First-principles data

Sb2POCl(100) surface [P4/nmm], 5.8 Å thick film by GGA-PBEsol => mean distance to the nearest neighbour 2.413 Å, distance between the film's outermost nuclei 3.849 Å, shortest distance between two atoms 2.009 Å
MnP-type zirconium monotelluride(001) surface [Pnma], 10.6 Å thick film by GGA-PBE => mean distance to the nearest neighbour 2.881 Å, distance between the film's outermost nuclei 9.927 Å, shortest distance between two atoms 2.837 Å
MoNi4(110) surface [I4/m], 8.1 Å thick film by GGA-PBE => mean distance to the nearest neighbour 2.470 Å, distance between the film's outermost nuclei 7.038 Å, shortest distance between two atoms 2.454 Å
CoTi(110) surface [Pm-3m], 12.5 Å thick film by GGA-PBEsol (remark: doubtful) => mean distance to the nearest neighbour 2.472 Å, distance between the film's outermost nuclei 10.43 Å, shortest distance between two atoms 2.350 Å
Pb2SeTe [R-3m], (11-20) surface, 6.7 Å film by GGA-PBEsol => mean distance to the nearest neighbour 3.028 Å, distance between the film's outermost nuclei 4.547 Å, shortest distance between two atoms 2.970 Å
titanium monosilicide, (010)-oriented film, t ≈ 8 Å, outermost Ti atoms replaced with W by GGA-PBE => mean distance to the nearest neighbour 2.635 Å, height between the outermost atoms 6.371 Å, distance from a replaced site to the nearest atom of the rest of the film 2.633 Å
wurtzite MgTe [P63mc], (10-10) surface, 11.9 Å film by GGA-PBEsol => mean distance to the nearest neighbour 2.740 Å, distance between the film's outermost nuclei 9.759 Å, shortest distance between two atoms 2.669 Å
L12 Zr3Al(111) surface, 5.1 Å thick film by GGA-PBE => mean distance to the nearest neighbour 2.929 Å, distance between the film's outermost nuclei 2.431 Å, shortest distance between two atoms 2.929 Å